Relaxed structures from a DFT study of these cases:
- an O vacancy with 2 N in place of 2 O beside it near the interface of Al2O3 on GaN(0001)
- an O vacancy near the interface of Al2O3 on GaN(0001)

They can include metastable forms and reference structures, such as a clean host or a free molecule. Learned potentials proposed many of the starting structures, and made any amorphous part.

A periodic cell (Al52Ga75H4N77O76, charge -2), relaxed in r2SCAN:
284
Lattice="11.4785 0 0 -0.4415 11.47 0 -0.3313 -0.3754 23.6772" pbc="T T T"
N 7.868 5.506 0.042
N 0.805 10.095 0.036
N 8.743 2.471 0.123
N 2.534 4.018 0.053
N 10.96 4.795 0.084
N 6.545 0.18 0.235
N 0.344 1.696 0.186
N 4.755 6.274 0.176
N 1.69 7.071 0.245
N 6.971 8.56 0.161
N 3.91 9.372 0.172
N 10.051 7.842 0.296
N 9.163 10.904 0.284
Ga 5.165 1.494 0.672
Ga 2.167 2.211 0.686
Ga 7.356 3.751 0.678
Ga 4.314 4.475 0.743
Ga 2.554 10.635 0.733
Ga 10.485 3.025 0.755
Ga 1.227 5.247 0.775
Ga 9.587 6.007 0.788
Ga 6.562 6.754 0.774
Ga 3.486 7.582 0.81
Ga 0.35 8.365 0.828
Ga 5.67 9.833 0.821
Ga 10.977 11.342 0.793
Ga 8.306 0.74 0.852
Ga 8.692 9.095 0.884
N 5.187 1.439 2.666
N 2.116 2.201 2.663
N 10.505 2.972 2.711
N 7.395 3.728 2.677
N 4.307 4.487 2.709
N 1.228 5.26 2.725
N 9.615 6.012 2.744
N 6.532 6.785 2.733
N 3.438 7.561 2.749
N 2.544 10.62 2.702
N 10.958 11.372 2.737
N 8.289 0.689 2.779
N 0.357 8.329 2.764
N 8.724 9.09 2.807
N 5.648 9.852 2.758
Ga 3.432 0.932 3.342
Ga 5.639 3.212 3.336
Ga 6.507 0.179 3.372
Ga 0.357 1.696 3.352
Ga 8.728 2.483 3.368
Ga 2.548 3.974 3.356
Ga 10.945 4.747 3.381
Ga 7.842 5.496 3.36
Ga 4.763 6.269 3.357
Ga 1.674 7.038 3.387
Ga 10.06 7.799 3.387
Ga 6.956 8.566 3.407
Ga 3.869 9.353 3.372
Ga 0.801 10.109 3.403
Ga 9.183 10.882 3.4
N 6.513 0.16 5.319
N 3.419 0.916 5.302
N 0.345 1.677 5.307
N 8.734 2.455 5.321
N 5.639 3.208 5.295
N 2.536 3.968 5.312
N 10.938 4.734 5.332
N 7.841 5.501 5.307
N 4.755 6.274 5.306
N 1.661 7.026 5.331
N 10.058 7.794 5.334
N 6.96 8.572 5.346
N 3.862 9.338 5.318
N 0.784 10.09 5.344
N 9.183 10.866 5.343
Ga 4.311 4.486 5.934
Ga 8.284 0.664 5.966
Ga 5.182 1.428 5.953
Ga 2.1 2.184 5.976
Ga 10.505 2.944 5.974
Ga 7.403 3.723 5.96
Ga 1.221 5.246 5.99
Ga 9.602 6.009 5.964
Ga 6.524 6.778 5.961
Ga 3.428 7.549 5.959
Ga 0.342 8.302 5.992
Ga 8.739 9.075 5.981
Ga 5.624 9.846 5.977
Ga 2.546 10.604 5.991
Ga 10.948 11.37 5.996
N -0.082 -0.12 7.944
N 8.284 0.64 7.911
N 5.168 1.417 7.893
N 2.089 2.17 7.93
N 10.507 2.918 7.924
N 7.406 3.715 7.906
N 4.307 4.487 7.871
N 1.206 5.235 7.946
N 9.587 5.997 7.902
N 6.53 6.788 7.897
N 3.419 7.541 7.892
N 0.34 8.285 7.935
N 8.751 9.067 7.923
N 5.612 9.84 7.917
N 2.534 10.586 7.935
Ga 5.624 3.202 8.51
Ga 2.561 3.955 8.544
Ga 4.754 6.283 8.526
Ga 6.965 8.585 8.539
Ga 6.503 0.158 8.56
Ga 3.413 0.894 8.588
Ga 0.339 1.644 8.636
Ga 8.73 2.422 8.551
Ga 10.885 4.721 8.562
Ga 7.827 5.507 8.581
Ga 1.683 7.032 8.605
Ga 10.056 7.76 8.586
Ga 3.848 9.3 8.608
Ga 0.781 10.054 8.621
Ga 9.188 10.853 8.587
N 5.619 3.197 10.431
N 4.779 6.286 10.427
N 6.485 0.188 10.493
N 3.386 0.883 10.534
N 8.731 2.412 10.481
N 2.585 3.949 10.494
N 10.832 4.704 10.502
N 7.796 5.506 10.541
N 1.688 6.997 10.548
N 10.045 7.723 10.523
N 6.974 8.631 10.466
N 3.832 9.283 10.541
N 9.21 10.856 10.526
N 0.332 1.61 10.624
N 0.781 9.994 10.572
Ga 1.19 5.196 10.972
Ga 5.149 1.452 11.143
Ga 7.38 3.683 11.055
Ga 4.373 4.524 11.063
Ga 6.484 6.845 11.118
Ga 8.759 9.076 11.101
Ga 5.6 9.869 11.102
Ga 8.267 0.629 11.189
Ga 2.113 2.187 11.194
Ga 10.465 2.909 11.159
Ga 0.329 8.197 11.231
Ga 2.527 10.552 11.22
Ga 9.53 5.993 11.29
Ga -0.518 11.243 11.314
Ga 3.49 7.48 11.432
H 8.294 0.561 12.721
O 0.829 5.013 12.743
O 7.316 3.287 12.86
O 4.814 4.688 12.893
O 6.519 7.417 12.887
O 9.033 8.947 12.921
O 5.294 10.031 12.911
O 4.87 1.721 12.96
O 1.859 2.485 13.018
O 10.392 2.96 13.095
O 9.013 6.117 13.137
O 0.154 7.854 13.096
O -0.274 10.714 13.112
O 2.513 10.833 13.079
Al 5.609 3.203 13.745
Al 4.002 6.117 13.725
Al 8.123 7.653 13.699
Al 0.502 3.623 13.803
Al 8.726 2.885 13.903
Al 0.841 6.389 13.877
Al 4.129 11.104 13.936
Al 5.352 8.524 13.989
Al 10.554 9.162 14.067
Al 1.122 11.035 14.335
Al 2.818 2.352 14.515
N 2.41 6.115 14.611
O 8.708 1.316 14.773
O -0.271 5.287 14.889
Al 9.372 5.742 14.944
O 6.996 8.679 14.9
O 4.179 3.409 14.978
O 4.207 9.589 14.992
O 5.632 0.483 15.075
O 9.646 7.643 15.08
O 3.156 0.7 15.167
O 6.711 2.957 15.214
O 8.974 4.03 15.164
N 4.898 6.952 15.153
O 0.695 9.505 15.203
O 9.453 10.273 15.19
O 0.502 0.714 15.283
O 1.37 3.093 15.323
Al 10.215 0.511 15.398
Al 7.107 1.176 15.635
O 7.524 5.97 15.602
Al 8.052 9.621 16.017
Al 3.226 6.668 16.085
Al 7.467 4.253 16.244
Al 6.501 7.34 16.151
Al 4.573 0.887 16.514
O 7.334 11.088 16.635
Al 0.663 2.074 16.661
Al 4.327 3.974 16.66
Al -0.008 5.343 16.664
Al 4.08 9.255 16.678
O 10.361 1.616 16.802
Al 0.912 8.796 16.841
O 2.69 8.189 16.865
O 9.712 5.801 16.958
O 0.358 7.043 16.961
Al 9.791 7.618 17.036
O 8.043 8.215 17.098
O 6.216 1.478 17.249
O 3.838 2.385 17.299
O 5.917 4.527 17.32
O 3.263 5.288 17.332
O 5.395 8.206 17.41
O 10.636 9.155 17.415
O 0.22 3.786 17.497
O 4.016 10.827 17.517
O 8.466 3.842 17.773
Al 9.489 2.481 18.032
Al 7.168 0.367 18.116
O 1.525 1.464 18.157
O 1.549 9.822 18.444
Al 9.064 5.4 18.667
O 8.512 1.201 18.796
Al 3.319 2.348 18.981
O 9.718 7.237 19.003
Al 5.902 4.652 19.132
Al 5.094 7.729 19.077
Al 10.287 9.406 19.102
Al 1.568 -0.028 19.156
Al 2.938 5.395 19.247
Al 0.353 3.538 19.333
O 5.929 10.825 19.31
O -0.603 11.107 19.348
O 10.574 2.282 19.444
O 2.198 3.734 19.367
O 4.672 6.045 19.38
O 1.652 6.663 19.431
Al 4.114 10.683 19.39
O 10.682 4.98 19.509
O 3.765 8.846 19.491
O 8.705 10.185 19.455
O 3.402 0.621 19.617
Al 1.942 8.468 19.618
Al 9.903 0.579 19.717
O 4.861 3.279 19.672
O 7.527 5.235 19.695
Al -0.202 6.712 19.809
Al 7.133 9.708 19.9
O 6.518 8.117 19.976
O 0.101 8.552 20.079
O 1.604 -0.281 21.146
O 0.556 3.636 21.285
O 3.053 5.191 21.293
O 9.362 0.684 21.446
O 6.739 2.084 21.365
O 3.993 10.65 21.352
O 3.424 2.311 21.544
Al 5.255 2.964 21.536
O 2.037 8.64 21.464
O 8.955 3.874 21.577
O 5.811 4.79 21.559
Al 7.601 5.151 21.628
O 10.812 6.36 21.569
Al 3.169 0.478 21.671
O 8.035 6.933 21.737
O 7.245 9.781 21.674
Al 2.257 3.687 21.818
Al 10.618 4.545 21.847
O 4.845 7.651 21.759
O 10.039 9.283 21.774
Al 0.487 9.598 21.751
Al 8.35 2.161 21.918
Al 6.642 8.083 21.902
Al 4.481 5.91 21.987
Al 3.665 9.01 21.981
Al 9.643 7.547 22.145
Al 8.781 10.504 22.135
H -0.009 1.298 22.842
H 6.247 -0.224 22.891
H 1.356 6.728 22.901
N 3.099 0.526 23.651
N 5.267 2.873 23.656

A periodic cell (Al52Ga75H4N77O76, charge +4), relaxed in r2SCAN:
284
Lattice="11.4785 0 0 -0.4415 11.47 0 -0.3313 -0.3754 23.6772" pbc="T T T"
N 3.421 0.863 0.006
N 5.58 3.22 0.007
N 8.737 2.438 0.142
N 10.949 4.782 0.111
N 7.843 5.477 0.068
N 6.928 8.533 0.129
N 0.8 10.097 0.109
N 6.529 0.15 0.241
N 0.336 1.68 0.216
N 2.517 3.989 0.155
N 4.732 6.264 0.203
N 3.871 9.325 0.182
N 1.662 7.052 0.275
N 10.037 7.831 0.306
N 9.158 10.879 0.301
Ga 5.158 1.464 0.717
Ga 7.348 3.714 0.719
Ga 2.153 2.173 0.756
Ga 10.474 3.007 0.786
Ga 4.31 4.453 0.803
Ga 1.202 5.236 0.839
Ga 9.573 5.991 0.816
Ga 6.541 6.734 0.804
Ga 5.642 9.812 0.827
Ga 2.552 10.617 0.806
Ga 8.289 0.712 0.874
Ga 3.451 7.548 0.866
Ga 0.331 8.346 0.874
Ga 8.666 9.074 0.895
Ga 10.956 11.344 0.854
N 5.18 1.429 2.692
N 2.112 2.186 2.71
N 10.499 2.965 2.732
N 7.387 3.718 2.7
N 4.307 4.481 2.748
N 6.521 6.777 2.749
N 2.544 10.608 2.747
N 8.277 0.676 2.794
N 1.219 5.254 2.771
N 9.603 6.004 2.762
N 3.427 7.548 2.789
N 0.345 8.32 2.798
N 8.704 9.077 2.812
N 5.634 9.835 2.761
N 10.948 11.367 2.776
Ga 6.499 0.163 3.38
Ga 3.431 0.924 3.377
Ga 0.347 1.694 3.38
Ga 8.723 2.471 3.376
Ga 5.635 3.202 3.363
Ga 2.545 3.969 3.383
Ga 10.933 4.739 3.401
Ga 7.832 5.491 3.378
Ga 4.759 6.263 3.391
Ga 1.663 7.031 3.423
Ga 10.044 7.792 3.4
Ga 6.942 8.556 3.422
Ga 3.867 9.338 3.403
Ga 0.792 10.102 3.425
Ga 9.168 10.868 3.408
N 6.507 0.155 5.332
N 3.424 0.921 5.334
N 0.348 1.688 5.333
N 8.735 2.457 5.329
N 5.637 3.213 5.324
N 2.546 3.977 5.342
N 7.837 5.509 5.332
N 4.758 6.279 5.347
N 10.94 4.738 5.353
N 1.663 7.028 5.37
N 10.051 7.798 5.352
N 6.953 8.569 5.369
N 3.863 9.335 5.353
N 0.787 10.095 5.366
N 9.179 10.863 5.352
Ga 8.281 0.667 5.941
Ga 7.406 3.724 5.949
Ga 11.385 -0.092 5.975
Ga 5.188 1.432 5.956
Ga 2.106 2.197 5.974
Ga 10.5 2.951 5.972
Ga 4.315 4.493 5.95
Ga 1.223 5.243 5.992
Ga 9.605 6.009 5.957
Ga 6.523 6.782 5.982
Ga 3.429 7.549 5.975
Ga 0.338 8.309 5.978
Ga 8.729 9.08 5.973
Ga 5.625 9.847 5.978
Ga 2.548 10.612 5.985
N -0.077 -0.094 7.934
N 8.283 0.651 7.892
N 5.185 1.438 7.915
N 2.112 2.205 7.944
N 10.51 2.938 7.936
N 7.418 3.723 7.905
N 4.323 4.516 7.917
N 9.607 6.001 7.91
N 3.422 7.552 7.944
N 0.343 8.304 7.938
N 8.739 9.083 7.935
N 5.613 9.847 7.944
N 1.225 5.241 7.975
N 6.532 6.799 7.957
N 2.545 10.61 7.95
Ga 6.522 0.169 8.526
Ga 8.73 2.421 8.513
Ga 5.647 3.228 8.486
Ga 10.911 4.731 8.549
Ga 7.854 5.5 8.544
Ga 4.758 6.298 8.54
Ga 10.051 7.777 8.526
Ga 6.966 8.606 8.543
Ga 9.187 10.883 8.532
Ga 3.425 0.926 8.552
Ga 0.36 1.674 8.579
Ga 2.584 3.977 8.557
Ga 1.662 7.039 8.556
Ga 3.851 9.33 8.57
Ga 0.78 10.084 8.56
N 5.655 3.246 10.436
N 6.497 0.186 10.482
N 3.419 0.932 10.533
N 8.727 2.394 10.455
N 10.896 4.715 10.532
N 7.841 5.497 10.524
N 4.776 6.342 10.541
N 10.045 7.751 10.474
N 6.969 8.661 10.536
N 0.785 10.049 10.536
N 9.215 10.902 10.483
N 0.383 1.664 10.582
N 2.641 3.993 10.562
N 1.656 7.021 10.561
N 3.815 9.314 10.571
Ga 5.201 1.491 11.005
Ga 7.428 3.681 11.045
Ga 1.217 5.203 11.003
Ga 6.572 6.845 11.037
Ga 8.794 9.128 11.018
Ga 10.457 2.897 11.061
Ga 4.433 4.547 11.104
Ga 0.294 8.275 11.112
Ga 5.579 9.904 11.1
Ga 2.509 10.623 11.149
Ga -0.077 -0.135 11.172
Ga 8.275 0.633 11.19
Ga 2.139 2.223 11.177
Ga 9.587 6.006 11.203
Ga 3.41 7.53 11.165
H 8.228 0.431 12.729
O 4.975 1.768 12.921
O 7.404 3.209 12.858
O 5.239 4.737 12.9
O 1.089 5.147 12.881
O 6.678 7.156 12.921
O 9.143 9.026 12.852
O 5.065 10.25 12.91
O 10.404 2.888 12.97
O -0.279 10.925 13.02
O 2.498 11.033 13.035
O 1.911 2.518 13.076
O 9.264 6.198 13.061
O 0.209 8.067 13.064
N 3.017 7.116 13.289
Al 8.278 7.709 13.628
Al 4.501 0.221 13.657
Al 5.753 3.197 13.725
Al 0.504 3.583 13.667
Al 1.142 6.716 13.675
Al 8.823 3.07 13.907
Al 5.609 6.159 13.876
Al 10.632 9.407 13.854
N 3.789 6.788 14.22
Al 1.105 11.224 14.155
Al 5.744 9.834 14.441
Al 2.866 2.569 14.596
O 10.933 4.494 14.73
O 7.237 8.967 14.682
O 8.812 1.499 14.812
Al 9.679 5.739 14.804
O 4.249 3.606 14.922
O 5.833 0.065 14.965
O 8.448 4.48 15.012
O 3.459 0.919 15.096
O 9.381 7.562 15.098
O 0.791 9.736 15.113
O 0.648 0.924 15.173
O 9.673 10.365 15.151
Al 10.334 0.641 15.296
O 6.632 2.811 15.272
O 1.248 6.256 15.396
O 1.486 3.309 15.459
O 6.337 6.167 15.48
Al 7.197 1.098 15.606
O 4.925 8.826 15.596
Al 8.304 9.643 15.942
Al 2.837 6.588 16.039
Al 0.302 4.852 16.228
Al 7.298 4.157 16.328
Al 6.323 7.733 16.316
Al 4.577 0.835 16.603
O 10.359 5.912 16.593
O 7.486 11.068 16.551
Al 0.754 2.066 16.713
Al 4.358 3.974 16.673
O 2.489 8.19 16.741
O 10.479 1.529 16.802
Al 0.952 9.206 16.767
Al 9.596 7.434 17.017
O 7.922 8.26 17.036
O 3.268 5.292 17.082
O 6.227 1.281 17.172
Al 4.021 9.021 17.163
O 3.88 2.376 17.294
O 10.724 8.825 17.29
O 0.157 3.644 17.54
O 5.922 4.376 17.465
O 3.954 10.758 17.51
O 8.614 3.936 17.641
O 5.23 7.793 17.701
Al 9.652 2.525 17.967
Al 7.279 0.275 18.087
O 1.619 1.423 18.144
O 1.455 9.876 18.389
O 8.553 1.262 18.688
O 9.527 6.915 18.795
Al 8.974 5.193 18.912
Al 10.342 9.481 18.942
Al 3.332 2.323 18.999
Al 1.579 0.012 19.228
O 8.693 10.11 19.208
O 5.96 10.726 19.238
O -0.614 11.133 19.236
O 2.185 3.717 19.303
Al 5.813 4.533 19.297
O 1.55 6.607 19.323
O 3.634 8.83 19.284
Al 0.363 3.5 19.408
Al 4.972 7.569 19.439
O 10.612 2.24 19.455
O 4.524 5.868 19.47
Al 4.135 10.682 19.46
O 3.411 0.591 19.637
O 10.636 4.86 19.57
Al 2.812 5.347 19.553
Al 1.775 8.438 19.577
Al 9.89 0.606 19.686
O 4.822 3.137 19.748
O 7.452 5.055 19.796
Al -0.337 6.613 19.757
O -0.057 8.406 19.836
Al 7.184 9.615 19.86
O 6.525 8.044 20.019
O 1.558 -0.264 21.145
O 0.56 3.6 21.315
O 3.944 10.558 21.334
O 9.341 0.633 21.393
O 6.724 2.028 21.391
O 2.928 5.159 21.396
O 1.91 8.658 21.387
O 10.774 6.334 21.527
O 3.364 2.273 21.601
Al 5.232 2.879 21.642
O 8.947 3.83 21.606
O 5.74 4.738 21.579
O 4.705 7.601 21.567
O 7.343 9.725 21.615
Al 3.147 0.455 21.739
O 8.047 6.878 21.736
O 10.106 9.284 21.749
Al 7.564 5.084 21.754
Al 8.335 2.117 21.949
Al 10.606 4.509 21.896
Al 6.675 8.054 21.911
Al 0.461 9.677 21.904
Al 2.208 3.611 21.98
Al 4.419 5.851 22.048
Al 3.548 8.959 22.029
Al 9.649 7.53 22.169
Al 8.819 10.49 22.17
H 6.236 -0.232 22.897
H -0.006 1.285 22.872
H 1.32 6.69 22.932

A periodic cell (Al52Ga75H4N77O76, charge +3, net moment 1 μB), relaxed in r2SCAN:
284
Lattice="11.4785 0 0 -0.4415 11.47 0 -0.3313 -0.3754 23.6772" pbc="T T T"
N 3.421 0.858 0.002
N 5.577 3.213 0.011
N 8.734 2.433 0.136
N 10.944 4.781 0.094
N 7.838 5.475 0.071
N 6.925 8.532 0.124
N 0.797 10.091 0.105
N 6.526 0.147 0.24
N 0.335 1.677 0.209
N 2.516 3.989 0.15
N 4.724 6.262 0.183
N 3.867 9.32 0.177
N 1.657 7.05 0.269
N 10.031 7.829 0.307
N 9.154 10.877 0.296
Ga 5.155 1.459 0.716
Ga 2.154 2.171 0.747
Ga 7.344 3.709 0.715
Ga 10.472 3.007 0.773
Ga 4.308 4.454 0.796
Ga 1.195 5.232 0.827
Ga 9.571 5.987 0.81
Ga 6.532 6.731 0.794
Ga 5.638 9.808 0.822
Ga 2.549 10.613 0.799
Ga 10.954 11.341 0.846
Ga 8.286 0.709 0.87
Ga 3.448 7.542 0.857
Ga 0.327 8.343 0.871
Ga 8.661 9.072 0.892
N 5.177 1.426 2.692
N 2.111 2.184 2.703
N 10.496 2.963 2.723
N 7.384 3.715 2.696
N 4.305 4.481 2.742
N 6.515 6.777 2.741
N 2.542 10.605 2.742
N 8.274 0.672 2.791
N 1.216 5.252 2.762
N 9.601 6.002 2.757
N 3.425 7.546 2.781
N 0.343 8.319 2.794
N 8.7 9.075 2.808
N 5.631 9.832 2.757
N 10.946 11.364 2.77
Ga 6.495 0.159 3.38
Ga 3.428 0.921 3.376
Ga 0.346 1.692 3.373
Ga 8.721 2.469 3.37
Ga 5.631 3.201 3.36
Ga 2.543 3.968 3.376
Ga 10.931 4.738 3.397
Ga 7.828 5.49 3.37
Ga 4.756 6.262 3.39
Ga 1.662 7.028 3.418
Ga 10.041 7.791 3.397
Ga 6.938 8.553 3.421
Ga 3.864 9.335 3.401
Ga 0.791 10.1 3.423
Ga 9.166 10.865 3.406
N 6.502 0.151 5.33
N 3.421 0.919 5.332
N 0.348 1.686 5.325
N 8.73 2.454 5.323
N 5.631 3.212 5.319
N 2.545 3.976 5.335
N 10.94 4.737 5.348
N 7.832 5.511 5.323
N 4.757 6.279 5.342
N 10.05 7.8 5.346
N 3.862 9.334 5.349
N 9.178 10.86 5.348
N 1.664 7.029 5.362
N 6.95 8.568 5.367
N 0.787 10.095 5.363
Ga 8.278 0.661 5.938
Ga 7.401 3.726 5.943
Ga 9.601 6.01 5.95
Ga 11.385 -0.094 5.975
Ga 5.186 1.431 5.958
Ga 2.106 2.198 5.972
Ga 10.498 2.948 5.964
Ga 4.312 4.496 5.955
Ga 1.226 5.246 5.99
Ga 6.52 6.782 5.989
Ga 3.43 7.549 5.98
Ga 0.339 8.307 5.978
Ga 8.726 9.077 5.977
Ga 5.622 9.842 5.988
Ga 2.549 10.609 5.992
N -0.079 -0.095 7.932
N 8.277 0.641 7.884
N 5.183 1.437 7.914
N 2.112 2.208 7.94
N 10.506 2.933 7.925
N 7.411 3.728 7.893
N 4.32 4.523 7.917
N 9.602 6.005 7.896
N 3.428 7.555 7.937
N 0.346 8.305 7.931
N 8.737 9.08 7.937
N 1.231 5.247 7.967
N 6.53 6.799 7.959
N 5.612 9.841 7.95
N 2.547 10.608 7.955
Ga 6.516 0.164 8.532
Ga 8.715 2.418 8.49
Ga 5.641 3.232 8.49
Ga 10.911 4.735 8.521
Ga 10.056 7.776 8.528
Ga 9.185 10.879 8.538
Ga 3.421 0.927 8.559
Ga 0.361 1.673 8.575
Ga 2.585 3.98 8.564
Ga 7.854 5.501 8.55
Ga 4.756 6.305 8.57
Ga 1.675 7.05 8.569
Ga 6.965 8.6 8.562
Ga 3.85 9.321 8.6
Ga 0.781 10.083 8.567
N 8.698 2.385 10.421
N 5.644 3.249 10.431
N 6.49 0.182 10.485
N 3.408 0.941 10.537
N 10.899 4.711 10.481
N 7.852 5.492 10.524
N 4.781 6.351 10.55
N 10.056 7.748 10.469
N 0.783 10.054 10.536
N 9.215 10.898 10.488
N 0.38 1.67 10.583
N 2.638 4 10.572
N 1.676 7.04 10.551
N 6.973 8.654 10.557
N 3.815 9.306 10.585
Ga 5.196 1.494 11.008
Ga 10.426 2.902 10.985
Ga 7.416 3.68 11.045
Ga 1.214 5.232 10.968
Ga 8.804 9.118 11.033
Ga 4.434 4.562 11.13
Ga 6.576 6.831 11.07
Ga 0.306 8.273 11.128
Ga 5.573 9.898 11.117
Ga -0.074 -0.133 11.18
Ga 8.269 0.631 11.186
Ga 2.133 2.237 11.192
Ga 9.609 5.996 11.199
Ga 2.513 10.617 11.156
Ga 3.421 7.526 11.303
H 8.238 0.435 12.726
O 7.389 3.182 12.845
O 0.95 5.19 12.822
O 4.966 1.765 12.913
O 10.32 2.936 12.878
O 5.253 4.717 12.897
O 9.191 8.99 12.853
O 5.075 10.258 12.929
O 6.729 7.078 12.951
O -0.263 10.951 13.028
O 2.497 11.065 13.024
O 1.856 2.586 13.133
O 9.36 6.164 13.057
O 0.25 8.084 13.068
N 3.047 7.152 13.241
Al 0.394 3.627 13.491
Al 1.267 6.74 13.627
Al 8.322 7.663 13.634
Al 4.501 0.225 13.661
Al 5.738 3.19 13.729
Al 10.675 9.415 13.846
Al 8.795 3.077 13.907
Al 5.567 6.149 13.91
Al 1.568 -0.213 14.172
N 3.868 6.804 14.287
Al 5.789 9.858 14.453
O 7.286 8.98 14.626
Al 2.819 2.585 14.666
O 8.842 1.511 14.819
O 10.981 4.318 14.796
Al 9.793 5.691 14.804
O 4.259 3.569 14.941
O 5.84 0.103 14.961
O 8.494 4.5 14.994
O 3.436 0.906 15.1
O 9.392 7.501 15.105
O 0.809 9.774 15.127
O 0.652 0.976 15.164
O 9.698 10.354 15.151
Al 10.347 0.633 15.315
O 6.672 2.848 15.257
O 1.312 6.191 15.334
O 6.393 6.112 15.519
Al 7.213 1.131 15.609
O 1.636 3.308 15.748
O 5.048 8.908 15.69
Al 8.309 9.64 15.922
Al 2.903 6.586 15.962
Al 0.423 4.774 16.229
Al 7.274 4.266 16.28
Al 6.339 7.706 16.346
O 7.5 11.073 16.534
Al 4.589 0.826 16.6
O 10.501 5.913 16.555
Al 4.32 3.965 16.69
O 2.513 8.184 16.727
Al 0.757 2.041 16.766
Al 0.984 9.19 16.759
O 10.496 1.442 16.86
Al 9.644 7.399 16.978
O 7.946 8.253 17.02
O 3.264 5.323 17.133
O 6.236 1.284 17.163
Al 4.042 9.011 17.175
O 3.899 2.35 17.321
O 10.751 8.807 17.281
O 5.902 4.364 17.464
O 3.948 10.758 17.528
O 0.034 3.597 17.584
O 8.611 3.97 17.622
O 5.221 7.734 17.712
Al 9.702 2.568 17.947
Al 7.296 0.283 18.073
O 1.624 1.416 18.2
O 1.456 9.865 18.399
O 8.555 1.287 18.674
O 9.544 6.875 18.755
Al 8.961 5.175 18.922
Al 10.35 9.48 18.917
Al 3.316 2.304 19.004
O 8.697 10.104 19.192
O 5.971 10.73 19.228
Al 1.577 -0.009 19.254
O 2.166 3.713 19.282
Al 5.81 4.513 19.277
O 1.538 6.603 19.312
O 3.643 8.821 19.29
O -0.615 11.124 19.251
Al 0.35 3.479 19.435
Al 4.976 7.554 19.446
O 10.596 2.233 19.493
Al 2.816 5.343 19.475
O 4.536 5.854 19.506
Al 4.144 10.679 19.457
O 10.613 4.842 19.636
Al 1.773 8.426 19.57
O 3.415 0.578 19.669
Al 9.879 0.607 19.667
O 4.809 3.132 19.758
O 7.438 5.047 19.805
Al -0.34 6.606 19.751
O -0.069 8.402 19.838
Al 7.188 9.614 19.849
O 6.53 8.043 20.013
O 1.559 -0.279 21.158
O 0.561 3.583 21.327
O 3.957 10.547 21.339
O 9.327 0.623 21.383
O 6.71 2.011 21.397
O 2.914 5.156 21.365
O 1.91 8.646 21.382
O 10.779 6.347 21.532
O 3.358 2.271 21.607
Al 5.225 2.875 21.639
O 8.931 3.823 21.612
O 5.737 4.721 21.602
O 4.712 7.598 21.566
O 7.343 9.72 21.608
Al 3.154 0.448 21.73
O 8.044 6.872 21.735
Al 7.552 5.076 21.757
O 10.1 9.279 21.757
Al 8.328 2.106 21.939
Al 10.596 4.511 21.863
Al 6.672 8.052 21.904
Al 0.456 9.66 21.897
Al 2.21 3.618 21.973
Al 4.407 5.84 22.017
Al 3.549 8.951 22.022
Al 9.644 7.529 22.169
Al 8.816 10.488 22.163
H 6.231 -0.233 22.896
H -0.006 1.282 22.865
H 1.313 6.689 22.926
